Computed values

When cubic BaMoO3(100) deposited on tetragonal SrO2(001) is calculated with r2SCAN+rVV10, the minimum interfacial distance is 1.69 Å and the interface dipole is -1.84 eV.

When orthorhombic Pd2B(101) deposited on monoclinic La2Si2O7(011) is calculated with r2SCAN+rVV10, the minimum interfacial distance is 2.27 Å and the interface dipole is 2.71 eV.

We ran r2SCAN+rVV10 on α-Al(100) deposited on chalcopyrite-type CuPN2(110), coincidence cell 3 and found that its minimum interfacial distance is 1.88 Å and its interface dipole is -0.627 eV.

We ran r2SCAN+rVV10 on cubic BaS(100) deposited on SiO2(001) [P41212] and found that its minimum interfacial distance is 2.09 Å.